An O atom (bonded to 1 In, 1 Ga and 1 Zn; 3.46 Å from the defect) at interstitial H (charge -1; as H on metal; nearest metals Ga at 1.5 Å, In at 2.3 Å, Ga at 3.4 Å, Ga at 3.7 Å and Zn at 3.8 Å) in amorphous InGaZnO_x (In/Ga/Zn molar ratio 3/2/1) was studied in LAK on r²SCAN geometries (remark: such values missed their lab check; a learned potential made the glass; usually not the lowest form at this charge; includes a lasting rearrangement of the glass), where its ¹⁷O quadrupole coupling C_Q (eQV_zz/h) equals 5.69 MHz.

Within r²SCAN with semicore states, an O atom (bonded to 4 In at 2.09 to 2.28 Å) in amorphous In-Zn-O with In:Zn = 2:1 (non-defective cell, melt-quench realization 6) (remark: such values missed their lab check; a learned potential made the glass) is found to have a ¹⁷O quadrupole coupling C_Q (eQV_zz/h) of -2.38 MHz.

Within HSE06 on r²SCAN geometries, an O atom (bonded to 1 In and 2 Ga; 3.69 Å from the defect) at interstitial H (charge -1; as a hydroxyl; nearest metals Ga at 2.3 Å, Ga at 2.4 Å, Ga at 2.6 Å, Ga at 3.0 Å and In at 3.3 Å) in amorphous In-Ga-O with In:Ga = 1:2 (remark: such values missed their lab check; a learned potential made the glass; metals trap two of the electrons, and in HSE06 such forms are almost never as stable as charge +1) is found to have a ¹⁷O quadrupole coupling C_Q (eQV_zz/h) of 4.99 MHz.

Within r2SCAN meta-GGA, an O atom (neighbours Zn at 1.91 Å (which has 4 O), Zn at 1.92 Å (4 O), Zn at 1.95 Å (4 O), Zn at 2.49 Å (5 O); 2.72 Å from the defect) at interstitial H (charge -1; as H on metal; nearest metals Zn at 1.6 Å, Zn at 1.9 Å, Zn at 2.1 Å, Zn at 3.0 Å and Zn at 3.1 Å) in amorphous In-Zn oxide (In:Zn = 1:5) (remark: such values missed their lab check; a learned potential made the glass; usually not the lowest form at this charge) is found to have a ¹⁷O quadrupole coupling C_Q (eQV_zz/h) of -3.83 MHz and an electric-field-gradient (EFG) asymmetry η of 0.68.

An O atom (bonded to 1 In and 2 Ga; 3.38 Å from the defect) at an O vacancy (charge +2; the missing O was bonded to 3 In and 1 Ga; nearest metals Ga at 1.8 Å, In at 2.1 Å, In at 2.1 Å, In at 2.6 Å and Ga at 3.8 Å) in amorphous In-Ga-O with In:Ga = 2:1 was studied in LAK on r²SCAN geometries (remark: such values missed their lab check; a learned potential made the glass; includes a lasting rearrangement of the glass), where its ¹⁷O quadrupole coupling C_Q (eQV_zz/h) equals 4.70 MHz.

Within LAK on r²SCAN geometries, an O atom (bonded to 1 Ga and 3 Zn at 1.87 to 2.13 Å) in amorphous Ga-Zn-O with Ga:Zn = 1:1 (non-defective cell, melt-quench realization 5) (remark: such values missed their lab check; a learned potential made the glass) is found to have a ¹⁷O quadrupole coupling C_Q (eQV_zz/h) of -3.59 MHz.

Within LAK on r²SCAN geometries, an O atom (bonded to 2 Ga and 1 Zn; 1.67 Å from the defect) at interstitial H (charge -1; as a hydroxyl; nearest metals Zn at 2.4 Å, Zn at 2.5 Å, Zn at 2.5 Å, Ga at 2.5 Å and Zn at 2.9 Å) in amorphous InGaZnO_x (In/Ga/Zn molar ratio 1/1/2) (remark: such values missed their lab check; a learned potential made the glass; it may ionize in a larger cell; metals trap two of the electrons, and in HSE06 such forms are almost never as stable as charge +1) is found to have a ¹⁷O quadrupole coupling C_Q (eQV_zz/h) of 4.20 MHz.

An O atom (neighbours In at 2.01 Å (which has 5 O), In at 2.08 Å (5 O), In at 2.09 Å (5 O); 2.44 Å from the defect) at an O vacancy (charge +2; the missing O was bonded to 3 In; nearest metals In at 2.1 Å, In at 2.2 Å, In at 2.4 Å, In at 2.8 Å and In at 3.3 Å) in glassy In2O3 was studied in LAK on r²SCAN geometries (remark: such values missed their lab check; a learned potential made the glass), where its ¹⁷O quadrupole coupling C_Q (eQV_zz/h) equals 6.02 MHz and its electric-field-gradient (EFG) asymmetry η equals 0.35.